Calculated properties

Pb3SiC2, point defect Si_Pb^0 (next to 1 Si) in a sheet, calculated in a cell of 24 atoms | DFT (PBEsol) | density of states N(E) averaged over approximately E_F ± 0.4 eV 0.326 states/eV per atom
ordered Ge0.7Si0.3 (space group Cm), point defect As_Si (site 2 of 3), 1-in-9 replacement | PET-OMat-S (machine-learned potential) | substitutional energy 0.24 eV
Na3PSe4 (sodium tetraselenophosphate) (space group P-42_1c), (001)-oriented surface, slab thickness = 11.2 Å | MACE-MPA-0+D3(BJ) (machine-learned potential) | specific surface energy 0.46 J/m2
AlInGa4As6 (space group C222) | DFT (PBE) | mean nearest-neighbour (NN) distance of aluminum for a coordination number of 4 2.480 angstrom